DFT results

Formula & Space group & Case & Functional & Result \\
\hline
La3As2S & Immm & - & DFT-PBEsol & average DOS within approximately ±0.2 eV of the Fermi level 0.306 states/eV per atom; G$_{VRH}$ 43.81 GPa; VRH-averaged elastic modulus E 110.5 GPa; polycrystalline Poisson's ratio ν (Hill average) 0.261; v$_{L}$ (polycrystal) 4.713 km s⁻¹; transverse sound velocity v$_{t}$ of the polycrystalline aggregate 2.682 km s⁻¹ \\
ordered Zr$_{0.5}$Ti$_{0.5}$Se$_{2}$ & P2/m & substitutional W on the Ti site, 1 of 4 replaced & r2SCAN+rVV10 & substitutional energy 3.53 eV \\
Ga$_{6}$P$_{2}$As$_{3}$Sb(010) surface & Cm & 12.0 Å thin film & DFT-PBEsol & surface energy γ 0.63 J/m² \\
NbWS2Te2 & - & Cl substituting for S (next to 2 Nb and 1 W) in a sheet, 1 in 12 & DFT-r2SCAN & unit cell dimension a 3.406 Å; lattice parameter b 5.922 Å; out-of-plane distance between the outermost atoms 3.960 Å; mean distance between the dopant and its 3 nearest neighbours 2.502 Å; relative change in area per atom -0.540 % \\